Within PBEsol (partly with r2SCAN force constants) + 3- and 4-phonon and isotope scattering, bixbyite In$_2$O$_3$ in Ia$\bar{3}$, #206 (remark: not checked against measurements) is found to have a mean phonon scattering rate at 300 K (0.5 THz) of 3.5 ns⁻¹, a mean phonon scattering rate at 300 K (1 THz) of 13 ns⁻¹, a mean phonon scattering rate at 300 K (1.5 THz) of 31 ns⁻¹, a mean phonon scattering rate at 300 K (2 THz) of 57 ns⁻¹, a mean phonon scattering rate at 300 K (3 THz) of 120 ns⁻¹ and a mean phonon scattering rate at 300 K (4 THz) of 190 ns⁻¹.

A C atom (in C2H5; bonded to 2 H and C, and to Al of the surface; one of 2 alike) of reacted AlEt3 (split into C2H5Al (on O) and 2 × C2H5 (on Al)) on Al$_2$O$_3$(0001) (α phase, clean surface) (adsorbed at an areal density of 0.73/nm²) was studied in HSE06 ΔSCF on r2SCAN+rVV10 geometries (remark: its lab check passed, but had no case like this; other products may be lower), where its core-level C 1s binding energy (from the vacuum level of the adsorbate-free surface, calibrated to one measured line) equals 287.59 eV.

the Li–Nb pair (neutral atoms, isolated) (minimum-energy electronic state among those found) was studied in scalar-relativistic r2SCAN, where its energy of the next electron configuration found above the lowest (0.1 Å apart) equals 0.59 eV, its energy of the next electron configuration found above the lowest (0.125 Å apart) equals 0.49 eV, its energy of the next electron configuration found above the lowest (0.15 Å apart) equals 0.35 eV, its energy of the next electron configuration found above the lowest (0.2 Å apart) equals 0.19 eV, its energy of the next electron configuration found above the lowest (0.25 Å apart) equals 0.13 eV and its energy of the next electron configuration found above the lowest (0.3 Å apart) equals 0.03 eV.

Within r2SCAN+rVV10, the reaction B-N + H2 → B-H + H-N of one molecule with one B-N bond in amorphous SiBCN containing 8 atomic percent hydrogen (modeled as Si$_{28}$B$_{24}$N$_{54}$C$_8$H$_{10}$) (at one 1.46 Å bond picked as typical, with the attacked B bonded to 2 N and 1 C, and the leaving N to 2 B and 1 Si at angles of 113° and 137° to the bond, in the product) (remark: the glass is a bond-switching model) is found to have a Bader charge of the attacked B of 2.01 e, a Bader charge of the leaving N of -1.94 e, a Bader charge of the molecule's attacking H of -0.64 e and a Bader charge of the transferred H of 0.43 e.

the aqueous cleavage of the Ga-Sb bond of Ga(OH)2(H2O)-SbH2 (a cluster model of GaSb) by H3PO4 (3 further explicit waters, etchant at 1 mol/L, a path on which the metal first binds the new group) was studied in ωB97M-V/C-PCM//B3LYP-D4 (remark: this method missed its lab check; the metal has fewer neighbors than in many solids, so may react far more easily than its film; the metal may hold too few waters; ωB97M-V's barriers on metals are below measured ones), where its Gibbs energy barrier at 25 °C (largest rise from the reactants or any minimum reached first) equals 100.0 kJ/mol and its log10 of the Eyring rate per bond in s⁻¹ (25 °C, 1 mol/L of etchant) equals -4.7.

Within RPBE, Pt$_{Rh}$ in fcc Rh (remark: the same calculation in PBEsol missed its lab check) is found to have a relaxation volume of 1.6 Å³, a slope of the formation energy with tensile biaxial strain in the (111) plane of -35 meV/% and a slope of the formation energy with tensile strain under uniaxial stress along [100] of -9 meV/%.

Within RPBE ΔSCF on r2SCAN+rVV10 geometries, a Mo atom (in ClMoO2; bonded to 2 O and Cl, and to O of the surface) of the adsorbed product of the step MoO2Cl2 → MoO2Cl* + Cl* on Ru(0001)-(2×2) with 0.25 ML of O in hcp sites (adsorbed at an areal density of 0.99/nm²) (remark: not checked against measurements; the product may have lower forms; less sure for a transition metal in a compound) is found to have a core-level Mo 3d5/2 binding-energy shift (relative to Mo bonded to 2 O and 2 Cl in gaseous MoO2Cl2, after adding the adsorbate-free surface's work function) of -4.33 eV.

Within DD-r2SCAN, N$_{Si}$ in β-Si$_3$N$_4$ (net magnetization 1 μB (q = 0), 0 μB (q = -1), metastable geometry for q = 0) (remark: such values missed their lab check) is found to have a relaxation energy (charge 0, from the geometry of charge -1) of 0.92 eV, a Huang Rhys factor (charge 0, from the geometry of charge -1) of 11, an effective phonon energy (charge 0, along the 0/-1 configuration coordinate) of 76 meV, a relaxation energy (charge -1, from the geometry of charge 0) of 0.98 eV, a Huang Rhys factor (charge -1, from the geometry of charge 0) of 11 and an effective phonon energy (charge -1, along the 0/-1 configuration coordinate) of 85 meV.

TiN in Fm$\bar{3}$m, #225 (pulled along [100] under a steady isostatic pressure of 8 GPa, otherwise free to deform, stress and strain zeroed after pressurization) was studied in DFT (r2SCAN), where its distance between the Ti-N neighbours that the load stretches most (at 0% tensile strain) equals 2.098 Å, its distance between the Ti-N neighbours that the load stretches most (at 1% tensile strain) equals 2.119 Å, its distance between the Ti-N neighbours that the load stretches most (at 2.5% tensile strain) equals 2.150 Å, its distance between the Ti-N neighbours that the load stretches most (at 5% tensile strain) equals 2.203 Å and its distance between the Ti-N neighbours that the load stretches most (at 7.5% tensile strain) equals 2.255 Å.

Within detailed balance with unit sticking on r2SCAN+rVV10//rev-vdW-DF2, the O$_3$ adsorbate on Ni(111) (remark: the same calculation in rev-vdW-DF2 missed its lab check on binding energies; a stray imaginary mode, so a lower structure may lie near; some starts fell apart, so it may be short-lived) is found to have a log10 of the desorption rate constant in s⁻¹ (200 °C) of -22.0, a log10 of the desorption rate constant in s⁻¹ (300 °C) of -15.4 and a log10 of the desorption rate constant in s⁻¹ (400 °C) of -10.7.

Within HSE06 + Boltzmann transport with a constant relaxation time, SrAl2Ge2 in P-3m1 (r2SCAN structure) (remark: the same calculation in r2SCAN missed its lab check on Hall coefficients for a constant mean free path; its Fermi surface is small, so slight doping could change this greatly; it has a gap, or nearly one, in some functional, so may be no metal; it may really have a gap in this method; the mean Hall coefficient's sign depends on the scattering that is assumed; so anisotropic that a polycrystal's value can lie far from the mean) is found to have an ordinary weak-field Hall coefficient at 295 K (negative if electron-like) (field along a) of 240 ×10⁻¹⁰ m³/C, an ordinary weak-field Hall coefficient at 295 K (negative if electron-like) (field along c) of 386 ×10⁻¹⁰ m³/C and an ordinary weak-field Hall coefficient at 295 K (negative if electron-like) (averaged over directions) of 288 ×10⁻¹⁰ m³/C.

the gas-phase reaction In(SiCl3)Cl2 → InCl2 + SiCl3 was studied in a collision-limit estimate on PBE0-D3(BJ) (remark: not checked against measurements), where its log10 of an upper bound on the high-pressure rate constant in s⁻¹ (200 °C) equals -7.1, its log10 of an upper bound on the high-pressure rate constant in s⁻¹ (300 °C) equals -2.5 and its log10 of an upper bound on the high-pressure rate constant in s⁻¹ (400 °C) equals 0.7.

an isolated pair of neutral K and Os atoms (lowest electronic state found, positive if the Os end is positive) was studied in scalar-relativistic r2SCAN, where its dipole moment (2.2 Å apart) equals -6.31 D and its dipole moment (2.4 Å apart) equals -6.77 D.

A C atom (bonded to 3 H and Si; one of 2 alike) of intact adsorbed SiMe2(NMe2)2 on clean NiAl(110) (adsorbed at an areal density of 1.08/nm²) was studied in RPBE ΔSCF on r2SCAN+rVV10 geometries (remark: its lab check passed, but had no case like this; the hole is probably overscreened in this small cell), where its core-level C 1s binding energy (from the Fermi level, calibrated to one measured line) equals 285.01 eV.

Within r2SCAN with semicore states, an O atom (bonded to 3 In and 1 Zn at 2.03 to 2.21 Å) in amorphous In-Zn oxide (In:Zn = 5:1) (defect-free, quenched sample 2) (remark: such values missed their lab check; a learned potential made the glass) is found to have a quadrupole coupling C_Q of ¹⁷O of -1.68 MHz.

gaseous GaMe2(nPr) (name: dimethyl(propyl)gallium) was studied in ωB97M-V//ωB97X-D3(BJ) (remark: the ion is at best metastable), where its Ga 4p share of the extra electron's orbital in the relaxed anion equals 53 %, its Ga 4s share of the extra electron's orbital in the relaxed anion equals 14 %, its H 1s share of the extra electron's orbital in the relaxed anion equals 9 %, its C 2p share of the extra electron's orbital in the relaxed anion equals 7 %, its C 2s share of the extra electron's orbital in the relaxed anion equals 4 % and its share of the extra electron's orbital in the relaxed anion that lies outside the free atoms' occupied shells equals 13 %.

Within optB88-vdW//rev-vdW-DF2, breakdown of B2 already adsorbed on mixed aluminum/scandium-terminated Al$_3$Sc(111) into 2 adsorbed boron atoms (remark: not checked against measurements; the surface itself rearranges; an adsorbed atom has sunk below the surface) is found to have a reaction energy (each species adsorbed separately) of 0.88 eV.

gaseous PtBr(CO) (name: bromo(carbonyl)platinum) was studied in ωB97M-V without VV10//ωB97X-D3(BJ), where its dipole moment equals 3.33 D.

Within ωB97M-V//ωB97X-D3(BJ), gaseous SbOBr2 (name: dibromooxoantimony) (remark: not checked against measurements; not a one-electron transition, so may not be a spectrum's first strong band) is found to have a vertical ionization energy of 10.20 eV.

Within transition-state theory on rev-vdW-DF2//r2SCAN+rVV10, the reaction O-H* + MoO2Cl2 → O-MoO2Cl* + HCl at a full inhibitor layer of hexamethyldisilazane (bound by SiMe3(NHSiMe3) + H* → SiC3H9* + SiC3H11N; 2.8 per nm²) on amorphous SiO2 with 4.1 OH per nm² (1.45 nm² cell, gas at 10 Pa) (remark: not checked against measurements; one patch of a glass that a learned potential made; the slab has a lower form; with estimated vibrations) is found to have a log10 of the net rate per site in s⁻¹, ignoring competing reactions (250 °C) of -10.5, a log10 of the net rate per site in s⁻¹, ignoring competing reactions (400 °C) of -8.4 and a log10 of the net rate per site in s⁻¹, ignoring competing reactions (550 °C) of -7.1.

the gas-phase dissociation SnH(vinyl)⁻ → SnH⁻ + C2H3 was studied in ωB97M-V//ωB97X-D3(BJ) (remark: not checked against measurements), where its dissociation energy at 0 K equals 2.70 eV.

CaNiIn4 in Cmcm (r2SCAN structure, axes a < c < b) was studied in HSE06 + Boltzmann transport with a constant mean free path (remark: not checked against measurements), where its transverse orbital magnetoresistance Δρ/ρ (averaged over three axes, with field times mean free path at 100 T nm) equals 3.1 %, its transverse orbital magnetoresistance Δρ/ρ (averaged over three axes, with field times mean free path at 1000 T nm) equals 67 %, its longitudinal orbital magnetoresistance Δρ/ρ (averaged over three axes, with field times mean free path at 100 T nm) equals 1.2 % and its longitudinal orbital magnetoresistance Δρ/ρ (averaged over three axes, with field times mean free path at 1000 T nm) equals 17 %.

the reaction Ti(CH2)* → Ti* + CH2* on Si-terminated C54-TiSi2(111) was studied in r2SCAN+rVV10//rev-vdW-DF2 (remark: the same calculation in rev-vdW-DF2 missed its lab check; the saddle has no imaginary mode on a rigid slab), where its activation barrier from the adsorbed reactant equals 0.85 eV.

Within r2SCAN+rVV10//rev-vdW-DF2, PF3 adsorbed on Ir(111) (remark: the same calculation in rev-vdW-DF2 missed its lab check on binding energies) is found to have a harmonic free energy of adsorption at 10 Pa (200 °C) of -1.20 eV, a harmonic free energy of adsorption at 10 Pa (300 °C) of -0.95 eV and a harmonic free energy of adsorption at 10 Pa (400 °C) of -0.70 eV.

HF attack on SiHF$_2$-H with Si–H cleavage in water (associative attack at 1 molar etchant, with 3 more water molecules included explicitly) was studied in ωB97M-V/C-PCM//B3LYP-D4 (remark: this method missed its lab check; the change with temperature is unreliable), where its log10 of the Eyring rate per bond in s⁻¹ (80 °C, 1 mol/L of etchant) equals 2.6.

The C$_{Si}$-Au$_{Si}$ complex in diamond cubic Si (charge -1, spin 1, about C3v symmetry, nucleus: Si with 4 Si at 2.35 to 2.37 Å, 3.82 Å from the atom with the most spin, mean of 6 alike) was studied in r2SCAN on HSE06 geometries, where its net spin on the atom (in its Voronoi cell) equals 0.040 electrons.

Within CCSD(T)//ωB97X-D3(BJ), the gas-phase electron-impact dissociative ionization FeOF$_2$ + e⁻ → O⁺ + FeF$_2$ + 2e⁻ (remark: not checked against measurements; a large triples correction) is found to have a thermochemical threshold energy at 0 K of 15.88 eV.

F$_{i}$ in Ti$_2$N in P4$_2$/mnm, #136 (most favorable position, F surrounded by 6 Ti and 2 N atoms, supplied by HF decomposition with H$_2$ evolution) was studied in RPBE on rescaled r2SCAN geometries (remark: not checked against measurements), where its solution energy (without zero-point energy) equals 0.65 eV and its solution energy (with zero-point energy from r2SCAN) equals 0.59 eV.

An In atom (neighbours O at 2.06, 2.11, 2.15, 2.17 and 2.29 Å; nearest metal Ga at 3.15 Å; 2.58 Å from the defect) at an O vacancy (charge +1; the missing O was bonded to 1 In and 2 Ga; nearest metals Ga at 1.5 Å, Ga at 2.5 Å, In at 2.6 Å, In at 3.4 Å and Ga at 3.6 Å) in amorphous In-Ga-O with In:Ga = 1:5 was studied in LAK on r2SCAN geometries (remark: a learned potential made the glass; this form is never the stable one in HSE06), where its net s spin on the atom (in its PAW sphere) equals 0.003 electrons, its net p spin on the atom (in its PAW sphere) equals 0.001 electrons and its net d spin on the atom (in its PAW sphere) equals 0.002 electrons.

A Zn atom (bonded to 4 O; to 5 O without the defect; 3.16 Å from the defect) at interstitial H (charge +1; as a hydroxyl; nearest metals Ga at 2.4 Å, Zn at 2.4 Å, Ga at 2.6 Å, In at 2.9 Å and Ga at 3.1 Å) in amorphous indium gallium zinc oxide with an atomic ratio of In:Ga:Zn = 1:3:6 was studied in DFT (r2SCAN) (remark: not checked against measurements; a learned potential made the glass; without the cell's charged background, about 0.2 eV higher per unit of positive charge; with the core hole its sign may differ), where its initial-state Zn 1s binding-energy shift (relative to its element's mean in the defect-free film) equals 0.03 eV and its initial-state Zn 1s binding-energy shift (relative to the same atom without the defect) equals 0.47 eV.

the reaction Al(N(CH3)2)2* → Al(N(CH3)2)* + N(CH3)2* on Al-terminated θ-CuAl2(001) precovered with 13.7 O per nm² (cell cross-section 1.46 nm^2) was studied in harmonic transition-state theory on rev-vdW-DF2 (remark: this method missed its lab check on clean surfaces' barriers; the surface itself rearranges; the layer rearranges into a lower form than its reference; the layer has a lower arrangement that the search missed; the saddle has no imaginary mode on a rigid slab; may include a further rebuilding of the surface; may be too fast, as any rise to the separated fragments isn't counted), where its log10 of the backward rate constant in s⁻¹ (300 °C, per site at unit coverages) equals 7.4.

nitrogen substituting for oxygen in amorphous indium zinc oxide with In:Zn = 1:2 (original O-site coordination: 1 Zn + 2 In at 1.88, 2.03 and 2.05 Å, respectively) was studied in HISS (remark: a learned potential made the glass; not checked against measurements, and a related check on crystals missed; one site in one model), where its transition level below conduction band (+1/-1) equals 1.06 eV and its transition level above valence band (+1/-1) equals 1.85 eV.